Simulation summary

Within HSE06, a nearest-neighbor N_O–B_Mg pair in magnesium oxide (charge +1, spin 1/2, about Cs symmetry, nucleus: O with 5 Mg at 1.99 to 2.06 Å, 2.9 Å from the atom with the most spin, mean of 2 alike) (remark: this charge is never the stable one) is found to have a ¹⁷O Fermi contact term of -2.74 MHz, an anisotropic ¹⁷O hyperfine coupling constant b (A∥ = a + 2b) of -3.67 MHz, an oxygen-17 quadrupole coupling constant (QCC) of 1.03 MHz, an EFG asymmetry parameter η of 0.14, a spin density integrated over the atom's Voronoi cell of 0.019 electrons and an integrated p spin density inside the atomic PAW sphere of 0.018 electrons.

Within PBEsol on HSE06 geometries, Hf on Al's site next to Mg on Al's site in theta-Al2O3 (C2/m) (charge -1, spin 1/2, on the Al site with 6 O at a mean 1.93 Å and the Al site with 6 O at a mean 1.93 Å, about C1 symmetry, nucleus: O with 2 Al at 1.75 to 1.82 Å and 1 Hf at 2.05 Å, 2.05 Å from the atom with the most spin) is found to have a ¹⁷O Fermi contact term of -34.1 MHz, an anisotropic ¹⁷O hyperfine coupling constant b (A∥ = a + 2b) of -7.59 MHz, an oxygen-17 quadrupole coupling constant (QCC) of -1.20 MHz and a spin density integrated over the atom's Voronoi cell of 0.074 electrons.

Within r²SCAN on HSE06 geometries, a nearest-neighbor Nb_Hf–C_O pair in monoclinic hafnium oxide (P2_1/c, #14) (charge 0, spin 1/2, on the O site with 4 Hf at a mean 2.20 Å, about C1 symmetry, nucleus: O with 1 Nb at 2.03 Å and 2 Hf at 2.08 to 2.13 Å, 2.73 Å from the atom with the most spin) (remark: this charge is never the stable one; in a test radical the isotropic part was over 25% off the all-electron value) is found to have a ¹⁷O Fermi contact term of -6.99 MHz and an anisotropic ¹⁷O hyperfine coupling constant b (A∥ = a + 2b) of -3.13 MHz.

Sn on Ga's site next to Zn on Ga's site in β-Ga2O3 (C2/m) (charge +1, spin 1/2, on the Ga site with 4 O at a mean 1.84 Å and the Ga site with 6 O at a mean 2.00 Å, about Cs symmetry, nucleus: O with 1 Zn at 2.02 Å and 2 Ga at 2.05 Å, with the most spin) was studied in HSE06, where its ¹⁷O Fermi contact term equals -51.1 MHz, its anisotropic ¹⁷O hyperfine coupling constant b (A∥ = a + 2b) equals -129 MHz, its oxygen-17 quadrupole coupling constant (QCC) equals -13.8 MHz, its EFG asymmetry parameter η equals 0.01, its spin density integrated over the atom's Voronoi cell equals 0.874 electrons and its s-orbital spin population in the atom's PAW sphere equals 0.013 electrons.

Within PBEsol on HSE06 geometries, Al on Zr's site next to F on O's site in HfZrO4 (Pc) (polar orthorhombic phase, Hf and Zr in alternate (001) planes, charge +1, spin 1/2, on the O site with 2 Hf and 1 Zr at a mean 2.11 Å, about C1 symmetry, nucleus: O with 1 Al at 1.97 Å, 1 Zr at 2.08 Å, 1 Hf at 2.23 Å and 1 O at 2.27 Å, 2.27 Å from the atom with the most spin) (remark: a lower, rearranged state exists) is found to have a ¹⁷O Fermi contact term of -38.6 MHz, an anisotropic ¹⁷O hyperfine coupling constant b (A∥ = a + 2b) of -46.4 MHz, an oxygen-17 quadrupole coupling constant (QCC) of -3.78 MHz and a spin density integrated over the atom's Voronoi cell of 0.298 electrons.

Within HSE06, Ir_Zr in monoclinic zirconia (P2_1/c, #14) (charge 0, spin 1/2, about C1 symmetry, nucleus: O with 1 Ir at 2.12 Å and 3 Zr at 2.18 to 2.41 Å, 2.12 Å from the atom with the most spin) is found to have a ¹⁷O Fermi contact term of -4.07 MHz, an anisotropic ¹⁷O hyperfine coupling constant b (A∥ = a + 2b) of -4.15 MHz, an oxygen-17 quadrupole coupling constant (QCC) of -4.29 MHz, an EFG asymmetry parameter η of 0.30, a spin density integrated over the atom's Voronoi cell of 0.021 electrons and an integrated p spin density inside the atomic PAW sphere of 0.012 electrons.

Within PBEsol on HSE06 geometries, a nearest-neighbor V_O–La_Hf pair in hafnium silicate (I4_1/amd, #141) (charge -2, spin 1/2, about Cs symmetry, nucleus: O with 1 Si at 1.62 Å, 1 Hf at 2.08 Å and 1 La at 2.48 Å, 5.16 Å from the atom with the most spin, mean of 2 alike) is found to have a ¹⁷O Fermi contact term of -8.51 MHz, an anisotropic ¹⁷O hyperfine coupling constant b (A∥ = a + 2b) of -1.84 MHz, an oxygen-17 quadrupole coupling constant (QCC) of -3.59 MHz and a spin density integrated over the atom's Voronoi cell of 0.027 electrons.

Within DD-PBE0 on HSE06 geometries, Ir on Ge's site in rutile GeO2 (P42/mnm) (charge +1, spin 1, about D2h symmetry, nucleus: O with 3 Ge at 1.88 to 1.90 Å, 3.92 Å from the atom with the most spin, mean of 8 alike) is found to have a ¹⁷O Fermi contact term of -0.89 MHz, an anisotropic ¹⁷O hyperfine coupling constant b (A∥ = a + 2b) of -0.60 MHz, an oxygen-17 quadrupole coupling constant (QCC) of 7.98 MHz and a spin density integrated over the atom's Voronoi cell of 0.005 electrons.

Within HSE06, Co_Ti in rutile titanium dioxide (charge 0, spin 1/2, about C1 symmetry, nucleus: O with 2 Ti at 1.87 to 2.07 Å and 1 Co at 1.89 Å, 1.89 Å from the atom with the most spin) (remark: a lower, rearranged state exists) is found to have a ¹⁷O Fermi contact term of -1.10 MHz, an anisotropic ¹⁷O hyperfine coupling constant b (A∥ = a + 2b) of 7.23 MHz, an oxygen-17 quadrupole coupling constant (QCC) of -5.84 MHz, an EFG asymmetry parameter η of 0.41, a spin density integrated over the atom's Voronoi cell of -0.019 electrons and an integrated p spin density inside the atomic PAW sphere of -0.018 electrons.

Within DD-PBE0 on HSE06 geometries, F on O's site next to Zr on Y's site in cubic Y2O3 (Ia-3) (charge +1, spin 1/2, on the Y site with 6 O at a mean 2.28 Å, about C1 symmetry, nucleus: O with 1 Zr at 2.25 Å and 3 Y at 2.29 to 2.34 Å, 2.25 Å from the atom with the most spin) is found to have a ¹⁷O Fermi contact term of -8.76 MHz, an anisotropic ¹⁷O hyperfine coupling constant b (A∥ = a + 2b) of -1.85 MHz and a spin density integrated over the atom's Voronoi cell of 0.016 electrons.

Within PBEsol on HSE06 geometries, B on Si's site next to S on O's site in α-quartz SiO2 (P3221) (charge +2, spin 1/2, about C1 symmetry, nucleus: O with 1 B at 1.33 Å and 1 Si at 1.65 Å, 2.96 Å from the atom with the most spin) is found to have a ¹⁷O Fermi contact term of -7.19 MHz, an anisotropic ¹⁷O hyperfine coupling constant b (A∥ = a + 2b) of -3.48 MHz, an oxygen-17 quadrupole coupling constant (QCC) of -5.72 MHz and a spin density integrated over the atom's Voronoi cell of 0.026 electrons.